First-principles data

Formula & System & Method & Remark & Quadrupole coupling constant C_Q of ¹¹⁵In [MHz] \\
\hline
low-density a-InGaZnO$_4$ model with ρ = 4.75 g·cm⁻³ & In atom (bonded to 6 O; to 5 O without the defect; 3.86 Å from the defect) at an O vacancy (charge 0; the missing O was bonded to 1 In and 3 Zn; nearest metals Zn at 1.6 Å, In at 1.6 Å, Zn at 2.3 Å, Zn at 3.0 Å and Zn at 3.1 Å) & HSE06 on r2SCAN geometries & such values missed their lab check, which had only other elements; a learned potential made the glass; includes a lasting rearrangement of the glass & 303 \\